Computed values

- Pbcn HfO2 (100) slab in vacuum (6 cation layers), orientation given for a 4.9 × 5.7 × 5.2 Å bulk cell, uncapped film at its equilibrium in-plane lattice constants, areas referred to the as-cut film: HSE06 on r²SCAN+rVV10 geometries (remark: not checked against measurements; the k-mesh can miss a band edge) χ (bulk CBM, two-surface average) 2.59 eV
- gaseous Ru(CO)3: r²SCAN-D4//ωB97X-D3(BJ) ET − ES 33.9 kJ mol⁻¹
- amorphous InGaZnO4 of low density (5.53 g/cm³), In atom (neighbours O at 2.10, 2.11, 2.12, 2.12 and 2.30 Å; nearest metal Zn at 2.93 Å), defect-free, quenched sample 7: r²SCAN (remark: not checked against measurements; a learned potential made the glass) initial-state In 1s core-level binding energy shift relative to the In average in the defect-free film 0.32 eV
- m-ZrO2, H-H pair (H_i–H_i), charge +1, spin 1/2, about C1 symmetry, nucleus: Zr with 7 O at 2.04 to 2.32 Å, 4.0 Å from the atom with the most spin: r²SCAN on HSE06 geometries (remark: this charge is never the stable one) Voronoi spin population of the atom 0.032 electrons
- polar o-HfO2 with 18.8% of the cations replaced by Fe and 4.69% of the O sites left vacant as compensation, zero stress, one Hf26Fe6O61 special quasirandom structure (SQS): r²SCAN+rVV10 density 9.479 g cm⁻³, effective polar phonon frequency 286 cm⁻¹
- the reaction Ru(acac)2* + O* → Ru(acac)* + CH3C(O)2CHC(CH3)O* on Ru(0001), acac: acetylacetonate: harmonic transition-state theory on optB88-vdW//rev-vdW-DF2 (remark: the same calculation in rev-vdW-DF2 missed its lab check on barriers; only an estimate, as no saddle converged) log10 of the forward reaction rate per site in s⁻¹ at unit coverages and 200 °C -12.5, log10 of the forward reaction rate per site in s⁻¹ at unit coverages and 300 °C -7.3, log10 of the forward reaction rate per site in s⁻¹ at unit coverages and 400 °C -3.6, log10 kb (s⁻¹ per site, unit coverages) at 300 °C 1.6
- clean Mo(110) surface, intact adsorbed benzene, surface concentration Γ = 0.89 nm⁻²: r²SCAN on r²SCAN+rVV10 geometries adsorbate-modified work function 3.93 eV
- gaseous Sr(OiPr)2: PBE0-D3(BJ) molecular dipole 4.39 D, E_HOMO -6.27 eV, theoretical E_gap (HOMO-LUMO) 4.90 eV, zero point energy 507.6 kJ mol⁻¹, standard entropy S° at 298 K 500 J/(mol K), harmonic wavenumber of the strongest infrared band 1208 cm⁻¹
- the gas-phase reaction InMe2Et → InHMe2 + C2H4: transition-state theory on PBE0-D3(BJ) (remark: not checked against measurements) log10(k∞/s⁻¹) at 200 °C -4.9, log10(k∞/s⁻¹) at 300 °C -1.9, log10(k∞/s⁻¹) at 400 °C 0.2
- 4H-SiC, F-B pair (F_C–B_Si), energetically preferred configuration in each charge state: HSE06 (remark: its two charges lie on unlike sites or axes; it may have changed its form; not checked against measurements) (+2/0) charge transition level above the VBM at +2% biaxial strain in the (001) plane 1.769 eV
- gas-phase reaction Ta(OEt)5 + H2O → Ta(OH)(OEt)4 + EtOH: PBE0-D3(BJ) modulus of the imaginary harmonic frequency of the transition structure 825 cm⁻¹, internuclear distance of the partially broken O-H bond in the activated complex 1.198 angstrom, internuclear distance of the partially broken Ta-O bond in the activated complex 2.174 angstrom, forming O-H bond length in the transition state 1.215 angstrom, forming Ta-O bond length in the transition state 2.213 angstrom
- ThCr2Si2-type BaNi2As2, r2SCAN-optimized geometry: LAK product of bulk resistivity and electron mean free path for current along a, with constant mean free path 9.00 ×10⁻¹⁶ Ω m², (ρ₀λ)_c, constant mean free path 30.4 ×10⁻¹⁶ Ω m², ρλ (constant λ, from direction-averaged σ) 11.8 ×10⁻¹⁶ Ω m²